Computed values

crystal; symmetry; method; occupation n_3d per Ti atom; Ti 3d-band center vs. EF (occupied states) [eV]; occupation n_4d per Nb atom; Nb 4d-band center vs. EF (occupied states) [eV]; occupation n_3d per Co atom; Co 3d-band center vs. EF (occupied states) [eV]
Ti3Nb2Co2; C2/m; DFT-r2SCAN; 2.9; -1.91; 4.4; -2.02; 7.9; -2.42